{"formula": "a-InGaO (In:Ga = 1:5)", "case": "Ga atom (bonded to 4 O; 3.42 Å from the defect) at interstitial H (charge -1; as H on metal; nearest metals Ga at 1.6 Å, Ga at 2.6 Å, Ga at 3.1 Å, Ga at 3.2 Å and Ga at 3.3 Å)", "xc": "HSE06 on r²SCAN geometries", "remark": "such values missed their lab check; a learned potential made the glass; usually not the lowest form at this charge; the sign means little, as η is near 1", "⁷¹Ga quadrupole coupling C_Q (eQV_zz/h) [MHz]": 21.1}
{"formula": "magnesia", "case": "N_{O} defect, chemical potentials referenced to the elemental phases", "xc": "rev-vdW-DF2 with HSE06 band edges", "remark": "not checked against measurements", "energy of defect formation with the Fermi level at the gap centre [eV]": 5.33, "stable charge state q at midgap E_F [e]": -1}
{"formula": "trigonal Ni2Al3 (0001)", "sg": "P-3m1, trigonal", "case": "outer planes as cut: Ni/Al/Al/Ni at depths of 0.0/1.0/2.4/3.5 Å, axes: 4.0 × 4.0 × 4.9 Å", "xc": "rev-vdW-DF2", "remark": "not checked against measurements", "surface energy per unit area (at mid-range chemical potentials) [J/m^2]": 3.07, "surface energy per unit area (Al-poor limit) [J/m^2]": 2.95, "surface energy per unit area (Al-rich limit) [J/m^2]": 3.19}
{"formula": "Ru(0001) with 1 ML of H in fcc hollow sites", "case": "MoO2Cl2 adsorbed, 1.01 nm² periodic slab model", "xc": "transition-state theory on optB88-vdW//r²SCAN+rVV10", "remark": "not checked against measurements; another reaction may be faster", "Arrhenius desorption activation energy of the intact molecule at 250 °C [eV]": 0.39, "log10 of the molecular desorption rate constant in s⁻¹ at 150 °C": 11.5, "log10 of the molecular desorption rate constant in s⁻¹ at 250 °C": 12.4, "log10 of the molecular desorption rate constant in s⁻¹ at 350 °C": 13.0}
{"formula": "CH3CH2C(O)CHCHCHCH* → CH3CH2C(O)CCHCHCH* + H* on Co(0001)", "xc": "harmonic transition-state theory on r²SCAN+rVV10//rev-vdW-DF2", "remark": "the same calculation in rev-vdW-DF2 missed its lab check on barriers", "log10 of the forward rate constant in s⁻¹ at 200 °C": 5.6, "log10 of the forward rate constant in s⁻¹ at 300 °C": 6.9, "log10 of the forward rate constant in s⁻¹ at 400 °C": 7.9, "log10(k_rev/s⁻¹) at 300 °C, per site at unit coverages": 4.4}
{"formula": "a free-standing (111) film of 5 cation layers cut from polar orthorhombic (Pca21) ZrO2", "case": "polar axis c, with 1 NH3 taken up on each face per 46 Å² cell", "xc": "r²SCAN on r²SCAN+rVV10 geometries", "remark": "not checked against measurements; sensitive to the arrangement of H", "vacuum level (VL) offset of the +P face with respect to the −P face [eV]": -1.43}
{"formula": "a-GaZnO (Ga:Zn = 1:5)", "case": "O atom (neighbours Ga at 1.82 Å (which has 3 O), Zn at 1.93 Å (4 O), Zn at 2.09 Å (4 O); 2.88 Å from the defect) at an O vacancy (charge +1; the missing O was bonded to 1 Ga and 3 Zn; nearest metals Ga at 1.7 Å, Zn at 1.9 Å, Zn at 2.2 Å, Zn at 2.7 Å and Zn at 3.3 Å)", "xc": "LAK on r²SCAN geometries", "remark": "not checked against measurements; a learned potential made the glass; the structure isn't a minimum in HSE06; this form is never the stable one in HSE06", "¹⁷O isotropic hyperfine coupling constant [MHz]": -30.3, "¹⁷O hyperfine tensor eigenvalue closest to zero [MHz]": -15.7, "¹⁷O hyperfine tensor eigenvalue of second-largest magnitude [MHz]": -16.1, "¹⁷O hyperfine tensor eigenvalue of greatest magnitude [MHz]": -59.2}
{"formula": "a single Mo adatom on α-cristobalite SiO2(101) with 4.9 Si-H per nm²", "case": "unreacted with the surface", "xc": "rev-vdW-DF2", "remark": "the same calculation in r2SCAN+rVV10 missed its lab check; rests on an intact structure that is metastable against reacting with the surface", "E_b = E_slab + E_atom − E_slab+atom [eV]": 0.22}